Simulation summary

At the HISS + transition-state theory with r2SCAN prefactors level, interstitial H in amorphous In-Hf oxide (In:Hf = 5:1) (155-atom sample no. 2) (remark: a learned potential made the glass; the activation energy is too high, to judge by measurements on In-Ga-Zn oxides) shows an activation energy of the defect's diffusivity (charge +1, 100 to 400 °C) of 1.30 eV and a log10 of the diffusivity's Arrhenius prefactor in cm²/s (charge +1, 100 to 400 °C) of -0.7.
According to HISS + transition-state theory with r2SCAN prefactors, H interstitial in amorphous In-Al-Zn-O (In:Al:Zn = 3:1:2) (154-atom sample no. 6) (remark: a learned potential made the glass; the activation energy is too high, to judge by measurements on In-Ga-Zn oxides) has an activation energy of the defect's diffusivity (charge +1, 100 to 400 °C) of 1.10 eV and a log10 of the diffusivity's Arrhenius prefactor in cm²/s (charge +1, 100 to 400 °C) of -1.5.
According to r2SCAN + transition-state theory, H interstitial in amorphous In-Ga-Sn-O (In:Ga:Sn = 4:1:1) (155-atom sample no. 4) (remark: a learned potential made the glass; the activation energy is too high, to judge by measurements on In-Ga-Zn oxides) has an activation energy of the defect's diffusivity (charge +1, 100 to 400 °C) of 1.31 eV and a log10 of the diffusivity's Arrhenius prefactor in cm²/s (charge +1, 100 to 400 °C) of -1.3.
At the HISS + transition-state theory with r2SCAN prefactors level, O-vacancy defect in a-In-Ga-Zn-O of metal composition In:Ga:Zn = 2:1:2 (atomic) (161-atom sample no. 1) (remark: a learned potential made the glass; not checked against measurements; corrected for the glass's own relaxation) shows an activation energy of the defect's diffusivity (charge +2, 100 to 400 °C) of 1.79 eV and a log10 of the diffusivity's Arrhenius prefactor in cm²/s (charge +2, 100 to 400 °C) of 0.4.
At the HSE06 (relaxed in HSE06) + transition-state theory with r2SCAN prefactors level, H interstitial in amorphous SnO2 (156-atom sample no. 4) (remark: a learned potential made the glass; the activation energy is too high, to judge by measurements on In-Ga-Zn oxides) shows an activation energy of the defect's diffusivity (charge +1, 100 to 400 °C) of 1.21 eV and a log10 of the diffusivity's Arrhenius prefactor in cm²/s (charge +1, 100 to 400 °C) of -1.8.
According to HSE06 (relaxed in HSE06) + transition-state theory with r2SCAN prefactors, interstitial H in amorphous In-W-Zn oxide (In:W:Zn = 3:1:2) (155-atom sample no. 4) (remark: a learned potential made the glass; the activation energy is too high, to judge by measurements on In-Ga-Zn oxides) has an activation energy of the defect's diffusivity (charge +1, 100 to 400 °C) of 1.47 eV and a log10 of the diffusivity's Arrhenius prefactor in cm²/s (charge +1, 100 to 400 °C) of -2.3.
At the HISS + transition-state theory with r2SCAN prefactors level, H_i in a melt-quenched a-InGaZnO4 model, dT/dt = -270 K/ps during the quench (168-atom sample no. 8) (remark: a learned potential made the glass; the activation energy is too high, to judge by measurements) shows an activation energy of the defect's diffusivity (charge +1, 100 to 400 °C) of 0.98 eV and a log10 of the diffusivity's Arrhenius prefactor in cm²/s (charge +1, 100 to 400 °C) of -2.2.
At the r2SCAN + transition-state theory level, interstitial H in amorphous In-Si oxide (In:Si = 5:1) (mean over samples) (remark: a learned potential made the glass; the activation energy is too high, to judge by measurements on In-Ga-Zn oxides) shows an activation energy of the defect's diffusivity (charge +1, 100 to 400 °C) of 1.30 eV.